Calculated properties

germanium (Ge), B-vacancy complex, total magnetic moment 0 μB for q = -1 and 1 μB for q = -2
functional: HISS
remark: the spin is unsure; the pair isn't bound at some charges; this method missed its lab check
transition level above valence band (-1/-2): 0.55 eV
transition level below conduction band (-1/-2): 0.51 eV

cubic dysprosium sesquioxide, interstitial Co
functional: G0W0 from r²SCAN + r²SCAN relaxation energies
remark: a lower state may be missing; less sure for a partly filled d or f shell; a charge may not be stable; an unsure finite-size correction; the carriers may be the host's own; the host's gap may be too narrow; not converged with the cell's size; not checked against measurements
transition level above valence band (+4/+3): 0.16 eV

interstitial Fe in a-SiCN:H with 39 at.% H, energetically preferred site of each cell, arithmetic mean over cells
functional: DFT-r2SCAN
remark: not checked against measurements; the glass is a bond-switching model
transition level above valence band (+2/+1): 0.79 eV
transition level above valence band (+1/0): 1.26 eV
transition level above valence band (0/-1): 2.57 eV

zinc monoxide (ZnO), pair made of N incorporated on the O sublattice and Ag incorporated on the Zn sublattice, most stable geometry for each charge state
functional: DFT-HSE06
remark: its two charges lie on unlike sites or axes; not checked against measurements
transition level above valence band (+2/0): 1.03 eV
pressure coefficient of the transition level's height above the valence band (+2/0): -54 meV/GPa
pressure coefficient of the transition level's depth below the conduction band (+2/0): 71 meV/GPa

gallium mononitride (GaN), pair made of a Ga vacancy and Cd incorporated on the Ga sublattice, total magnetic moment 2 μB for q = +2 and 1 μB for q = +1
functional: DFT-HSE06
remark: the same atoms are lower as another defect
transition level above valence band (+2/+1): 0.51 eV
transition level below conduction band (+2/+1): 2.70 eV

Mo-site Ca in free-standing 2H-MoS$_{2}$ single layer
functional: rev-vdW-DF2
remark: such values missed their lab check
transition level above valence band (-1/-2): 1.71 eV
transition level below conduction band (-1/-2): 0.01 eV
transition level relative to the vacuum level (-1/-2): -4.45 eV

α-quartz silicon(IV) oxide in P3$_{2}$21, pair made of Sn incorporated on the Si sublattice and Ge incorporated on the Si sublattice, total magnetic moment 1 μB for q = -1 and 0 μB for q = -2
functional: DFT-HSE06
remark: the same atoms are lower as another defect
transition level above valence band (-1/-2): 6.46 eV
transition level below conduction band (-1/-2): 1.37 eV

θ-aluminum(III) oxide, pair made of N incorporated on the O sublattice and Hf incorporated on the Al sublattice, most stable geometry for each charge state
functional: DFT-r2SCAN
remark: not checked against measurements
transition level above valence band (0/-1): 5.26 eV
pressure coefficient of the transition level's height above the valence band (0/-1): 9 meV/GPa
pressure coefficient of the transition level's depth below the conduction band (0/-1): 36 meV/GPa

baddeleyite-type hafnium(IV) oxide, pair made of Ta incorporated on the Hf sublattice and C incorporated on the O sublattice, most stable geometry for each charge state
functional: DD-r²SCAN
remark: not checked against measurements
transition level above valence band (-1/-2): 6.03 eV
pressure coefficient of the transition level's height above the valence band (-1/-2): 30 meV/GPa
pressure coefficient of the transition level's depth below the conduction band (-1/-2): -22 meV/GPa

Al4Sb3As in P-43m, Ba on Al's site, an ordered alloy
functional: G0W0 from r²SCAN + r²SCAN+rVV10 relaxation energies
remark: spin-orbit coupling matters here, and is left out; not converged with the cell's size; not checked against measurements
transition level above valence band (0/-1): 0.66 eV

cubic Al$_{3}$InAs$_{4}$ in P$\bar{4}$3m, Ir incorporated on the Al sublattice, alloy with ordered site occupancies
functional: G0W0 from r²SCAN + r²SCAN relaxation energies
remark: spin-orbit coupling matters here, and is left out; less sure for a partly filled d or f shell; a charge may not be stable; not converged with the cell's size; not checked against measurements
transition level above valence band (+2/+1): 0.26 eV

quartz-type germanium(IV) oxide, pair made of P incorporated on the Ge sublattice and Al incorporated on the Ge sublattice, most stable geometry for each charge state
functional: DFT-r2SCAN
remark: its two charges lie on unlike sites or axes; not checked against measurements
transition level above valence band (+1/0): 0.23 eV
pressure coefficient of the transition level's height above the valence band (+1/0): 10 meV/GPa
pressure coefficient of the transition level's depth below the conduction band (+1/0): 32 meV/GPa

4H-carborundum in P6$_{3}$mc, pair made of interstitial H and Cl incorporated on the C sublattice, C k-site, spin moment 1 μB at q = +1, 0 μB at q = 0, not the ground-state structure at q = 0 but a metastable one
functional: DD-r²SCAN
remark: depends on the cell's size
transition level above valence band (+1/0): 2.89 eV
transition level below conduction band (+1/0): 0.61 eV

triclinic Ge$_{4}$SeS$_{3}$ in P$\bar{1}$, interstitial Ti, alloy with ordered site occupancies
functional: G0W0 from r²SCAN + r²SCAN+rVV10 relaxation energies
remark: a lower state may be missing; less sure for a partly filled d or f shell; a charge may not be stable; not converged with the cell's size; not checked against measurements
transition level above valence band (+4/+3): 0.28 eV

monoclinic zirconium(IV) oxide in P2$_{1}$/c, As incorporated on the O sublattice, 4-fold Zr-coordinated O site, mean distance 2.21 Å, total magnetic moment 0 μB for q = +5 and 1 μB for q = +4, metastable configuration for q = +5
functional: DFT-r2SCAN
remark: it has rearranged away from the named sites; one charge is never the lowest (negative U); an unsure charge correction; this method missed its lab check
transition level above valence band (+5/+4): 0.99 eV
transition level below conduction band (+5/+4): 3.16 eV

magnesium monoxide (MgO), pair made of Sc incorporated on the Mg sublattice and Ga incorporated on the Mg sublattice, most stable geometry for each charge state
functional: DFT-HSE06
remark: the pair may not be bound; not checked against measurements
transition level above valence band (+2/0): 5.15 eV
pressure coefficient of the transition level's height above the valence band (+2/0): 30 meV/GPa
pressure coefficient of the transition level's depth below the conduction band (+2/0): 34 meV/GPa

triclinic Ge$_{4}$Se$_{3}$S in P$\bar{1}$, vanadium incorporated on the Ge sublattice, ordered alloy, Wyckoff position 2i with 1 S and 2 Se neighbors at an average distance of 2.53 Å
functional: r²SCAN+rVV10 with HSE06 band edges
remark: not converged with the cell's size; less sure for a partly filled d or f shell; a charge may not be stable; this method missed its lab check
transition level above valence band (+1/0): 0.07 eV
transition level below conduction band (+1/0): 1.39 eV

Co atom dissolved interstitially in amorphous Y$_{2}$Si$_{2}$O$_{7}$, energetically preferred site of each cell, arithmetic mean over cells
functional: DD-PBE0 on r²SCAN geometries
remark: not checked against measurements; a learned potential made the glass
transition level above valence band (+3/+2): 1.41 eV
transition level above valence band (+2/+1): 4.81 eV
transition level above valence band (+1/-1): 5.42 eV

tetragonal AlGaSb$_{2}$ in P$\bar{4}$m2, interstitial O, alloy with ordered site occupancies
functional: DD-RSH-CAM
remark: a lower state may be missing; spin-orbit coupling matters here, and is left out; this method missed its lab check
transition level above valence band (0/-2): 0.73 eV
transition level below conduction band (0/-2): 0.43 eV

Ru atom dissolved interstitially in amorphous ZrSiO$_{4}$, energetically preferred site of each cell, arithmetic mean over cells
functional: DFT-r2SCAN
remark: not checked against measurements; a learned potential made the glass
transition level above valence band (+4/+3): 0.77 eV
transition level above valence band (+3/+2): 1.64 eV
transition level above valence band (+2/+1): 2.05 eV
transition level above valence band (+1/0): 2.83 eV
transition level above valence band (0/-1): 3.61 eV

tellurantimony (diantimony tritelluride), Pd incorporated on the Sb sublattice
functional: DFT-HSE06
remark: an unsure finite-size correction; spin-orbit coupling matters here, and is left out; less sure for a partly filled d or f shell; a charge may not be stable; a lower state may be missing; this method missed its lab check
transition level above valence band (-1/-3): 0.25 eV
transition level below conduction band (-1/-3): 0.22 eV

cubic Zn$_{3}$MgSe$_{4}$ in P$\bar{4}$3m, As incorporated on the Mg sublattice, alloy with ordered site occupancies
functional: G0W0 from r²SCAN + r²SCAN relaxation energies
remark: the host's gap may be too narrow; not converged with the cell's size; not checked against measurements
transition level above valence band (+2/+1): 0.54 eV
transition level above valence band (+1/0): 2.22 eV
transition level above valence band (0/-1): 2.47 eV

β-trisilicon tetranitride, pair made of a N vacancy and C incorporated on the Si sublattice, 3-fold Si-coordinated N site, mean distance 1.74 Å, total magnetic moment 0 μB for q = -1 and 1 μB for q = -2, metastable configuration for q = -2
functional: DFT-r2SCAN
remark: this method missed its lab check
transition level above valence band (-1/-2): 4.72 eV
transition level below conduction band (-1/-2): 0.27 eV

Mg-substituted h-BN monolayer with an adjacent V_N, Mg on the B sublattice, free-standing
functional: DFT-HSE06
remark: such values missed their lab check
transition level above valence band (+1/0): -0.12 eV
transition level relative to the vacuum level (+1/0): -6.69 eV
transition level above valence band (0/-1): 4.46 eV
transition level relative to the vacuum level (0/-1): -2.10 eV

cadmium(II) telluride (CdTe), F incorporated on the Te sublattice, most stable geometry for each charge state
functional: DD-r²SCAN
remark: not checked against measurements
transition level above valence band (+1/-1): 1.47 eV
pressure coefficient of the transition level's height above the valence band (+1/-1): -129 meV/GPa
pressure coefficient of the transition level's depth below the conduction band (+1/-1): 212 meV/GPa

ceria (CeO2) in Fm-3m, interstitial Ag
functional: DD-RSH-CAM
remark: a lower state may be missing; less sure for a partly filled d or f shell; r2SCAN misplaces the host's 4f levels; a charge may not be stable; this method missed its lab check
transition level above valence band (+3/+2): 1.12 eV
transition level below conduction band (+3/+2): 4.02 eV
transition level above valence band (+2/+1): 1.19 eV
transition level below conduction band (+2/+1): 3.94 eV

hexagonal lanthanum sesquioxide, F incorporated on the O sublattice, 6-fold La-coordinated O site, mean distance 2.73 Å, total magnetic moment 1 μB for q = 0 and 0 μB for q = -1, metastable configuration for q = -1
functional: DFT-HSE06
remark: the host itself traps this carrier about as well
transition level above valence band (0/-1): 5.04 eV
transition level below conduction band (0/-1): 0.20 eV

rhombohedral lanthanum aluminium oxide, Co incorporated on the Al sublattice, total magnetic moment 3 μB for q = -1 and 2 μB for q = -2
functional: DFT-r2SCAN
remark: this method missed its lab check
transition level above valence band (-1/-2): 3.96 eV
transition level below conduction band (-1/-2): 0.43 eV

calcium adatom on a free-standing trigonal-prismatic (2H) WS$_{2}$ monolayer
functional: rev-vdW-DF2
remark: a shallow level, mostly set by the cell's size; depends on the cell's size; such values missed their lab check
transition level above valence band (+1/0): 1.30 eV
transition level below conduction band (+1/0): 0.57 eV
transition level relative to the vacuum level (+1/0): -4.63 eV

zinc monoselenide (ZnSe), Se on the Zn site, total magnetic moment 1 μB for q = +1 and 0 μB for q = 0
functional: DFT-HSE06
transition level above valence band (+1/0): 0.55 eV
transition level below conduction band (+1/0): 1.87 eV

cubic Al$_{3}$InP$_{4}$ in P$\bar{4}$3m, Si incorporated on the P sublattice, alloy with ordered site occupancies
functional: DFT-HSE06
remark: the host's gap may be too narrow; not checked against measurements
transition level above valence band (+1/0): 0.20 eV
transition level below conduction band (+1/0): 2.20 eV
transition level above valence band (0/-1): 0.68 eV
transition level below conduction band (0/-1): 1.72 eV

HfZrO4 in P21, interstitial Au, an ordered alloy
functional: G0W0 from r²SCAN + r²SCAN relaxation energies
remark: a lower state may be missing; spin-orbit coupling matters here, and is left out; less sure for a partly filled d or f shell; the carriers may be the host's own; an unsure finite-size correction; a charge may not be stable; the host's gap may be too narrow; not converged with the cell's size; not checked against measurements
transition level above valence band (+4/+3): 0.02 eV